Computed values

We ran PBEsol on the (001) surface of BaAgI3 in C2/m (10.2 Å film) and found that its electron affinity (EA) is 2.66 eV.

When NbVO₄(001) in P2/c, No. 13 (7.5 Å thick layer) is calculated with HSE06, the electron affinity (EA) is 3.77 eV.

We ran r²SCAN on ramsdellite titanium dioxide(100) (18.8 Å thick layer) and found that its electron affinity (EA) is 5.22 eV. In the lab, TiO2 (phase not stated) shows an electron affinity of 4.1 eV (from conduction band minimum versus vacuum).

We ran LDA on a sheet of Ta2W2MoS10 and found that its electron affinity (EA) is 5.83 eV.

We ran r²SCAN on TiSi₂C₃(112̄0) in P3m1, No. 156 (7.8 Å thick layer) and found that its electron affinity (EA) is 3.91 eV.

When yttrium zirconate(010) in C2/m, No. 12 (14.1 Å thick layer) is calculated with r²SCAN, the electron affinity (EA) is 1.66 eV.

When the (001) surface of Ba2HfO4 in I4/mmm (13.3 Å film) is calculated with r²SCAN+D3(BJ) (remark: doubtful: the cell, or its vacuum, may be too small for this result), the electron affinity (EA) is 0.57 eV.

When Os₂SrO₆(112̄0) in P3̄1m, No. 162 (10.6 Å thick layer) is calculated with HSE06 (remark: doubtful: the cells may differ in a second way, such as a distortion that only some of them made, so their differences needn't come from the stated change), the electron affinity (EA) is 4.44 eV.

When SnSrS₂(010) in Pmn2₁, No. 31 (11.8 Å thick layer) is calculated with MS-B86bl, the electron affinity (EA) is 1.85 eV.

We ran LDA on lithium oxide(101) in P4₂/mnm, No. 136 (10.0 Å thick layer) and found that its electron affinity (EA) is 1.34 eV.

We ran HSE06 on ThCs₂I₆(111) in Fm3̄m, No. 225 (20.6 Å thick layer) and found that its electron affinity (EA) is 2.45 eV.

When Pt₂HfO₆(101̄1) in P3̄1m, No. 162 (12.5 Å thick layer) is calculated with r²SCAN+D3(BJ), the electron affinity (EA) is 5.68 eV.

We ran HSE06 on a (110) film of FrTlCl3 (about 8 Å thick) and found that its electron affinity (EA) is 4.18 eV.

We ran r²SCAN on SnPb₄SSe₄(112̄0) in R3m, No. 160 (4.3 Å thick layer) and found that its electron affinity (EA) is 3.13 eV.

We ran HSE06 on a sheet of Hf4ZrSe8Te2 and found that its electron affinity (EA) is 4.82 eV.

When Ga₄InP₅(112̄0) in R3m, No. 160 (7.8 Å thick layer) is calculated with HSE06, the electron affinity (EA) is 3.84 eV.

We ran r²SCAN on the (101) surface of LiBiF4 in I41/a (14.3 Å film) and found that its electron affinity (EA) is 1.55 eV.

We ran r²SCAN+rVV10 on ReSrF₆(001) in Fm3̄m, No. 225 (13.0 Å thick layer) and found that its electron affinity (EA) is 3.51 eV.

When AlAgMg₂S₄(100) in I4̄2m, No. 121 (11.3 Å thick layer) is calculated with r²SCAN, the electron affinity (EA) is 4.49 eV.

When the (100) surface of Ni2Ge3O8 in C2/m (14.1 Å film) is calculated with HSE06, the electron affinity (EA) is 2.45 eV.

When a sheet of Hf2S2SeTe in Pm (1 layer) is calculated with HSEsol (remark: doubtful), the electron affinity (EA) is 5.00 eV.

When a sheet of ZrSnTe4 in Cmc21 (1 layer) is calculated with LDA, the electron affinity (EA) is 4.14 eV.

We ran BEEF-vdW on InHgPSe(112̄0) in R3m, No. 160 (6.3 Å thick layer) and found that its electron affinity (EA) is 4.58 eV.

We ran HSE06 on AlGa₂P₂Sb(010) in Cm, No. 8 (4.0 Å thick layer) and found that its electron affinity (EA) is 3.45 eV.